Computed values

Zr7Mn2Ru2AlO2 in Imm2 | r2SCAN | net spin moment: 0.00 μB per atom